Computed values

At the DFT-PBEsol level, rhombohedral Ag₃Co₃Sn₂ (No. 166) shows a density of states within about 0.2 eV of the Fermi level of 0.805 states/eV per atom, a spin polarisation near the Fermi level of -56.58 % and a largest spin moment on one atom of 1.675 μB.
At the DFT-PBEsol level, cubic V₄C₃N (No. 221) (at the lattice parameters of Ti₄C₃N) shows a density of states within about 0.2 eV of the Fermi level of 0.703 states/eV per atom and a largest spin moment on one atom of 0.000 μB.